crystal & space group & functional & result \\
\hline
C4 Te1 Y6 & Cmcm, no. 63 & r²SCAN & interband contribution to ε_2 at 0.5 eV 15; interband contribution to ε_2 at 0.75 eV 16; interband contribution to ε_2 at 1 eV 14; interband contribution to ε_2 at 1.25 eV 12; interband contribution to ε_2 at 1.5 eV 9.5; interband contribution to ε_2 at 2 eV 11 \\
actinium magnesium manganese oxide Ac₂MgMnO₆ & Fm3̄m, no. 225 & r2SCAN+U shifted to the HSE06 gap & lowest photon energy with direct absorption coefficient α_dir ≥ 10 μm⁻¹ 4.60 eV; absorption coefficient at 589 nm from direct transitions 0.00 per μm; ideal solar cell efficiency η (thickness L = 0.5 μm, direct absorption) 0.0 % \\
potassium barium plutonium oxide KBaPuO₄ & I4mm, no. 107 & r2SCAN+U & maximum local spin magnetic moment μ_spin within a sphere 2.68 μB \\
gallium technetium oxide GaTc₃O₁₂ & R3c, no. 161 & r²SCAN & shortest Tc–O bond length 1.67 angstrom; shortest Ga–O bond length 1.95 angstrom \\
barium nickel uranium sulfide BaNiUS₄ & P1̄, no. 2 & r2SCAN shifted to the HSE06 gap & static refractive index n(0) 3.00; electronic contribution to the dielectric constant 8.99; n(589 nm) 3.01; optical anisotropy Δn in the long-wavelength limit 0.877; 589 nm birefringence 0.232; lowest photon energy with direct absorption coefficient α_dir ≥ 1 μm⁻¹ 1.66 eV \\
scandium zirconium antimonide ScZrSb & I4/mmm, no. 139 & r²SCAN & interband contribution to ε_2 at 0.5 eV 61; interband contribution to ε_2 at 0.75 eV 41; interband contribution to ε_2 at 1 eV 20; interband contribution to ε_2 at 1.25 eV 18; interband contribution to ε_2 at 1.5 eV 16; interband contribution to ε_2 at 2 eV 14 \\
TaPd₄Au₄ intermetallic & I4/mmm, no. 139 & r²SCAN & shortest Ta–Pd bond length 2.74 angstrom; shortest Pd–Au bond length 2.79 angstrom \\
thallium indium sulfide TlIn₅S₆ & P2₁/m, no. 11 & r2SCAN+rVV10 & electron density-of-states effective mass 1.0 m_0; effective density of states for electrons at T = 300 K 2.6e+19 per cm³; spacing of the two lowest CBs 0.22 eV; m_h 0.51 m_0; effective hole mass for density of states calculations 0.60 m_0; hole effective density of states (Nv) at 300 K 1.2e+19 per cm³ \\